DFT results

crystal	space group	method	energy of mixing from BeCN2 and MgCN2 in the I-4m2 structure [meV/atom]
Mg3BeC4N8	#23	DFT-r2SCAN	-2.989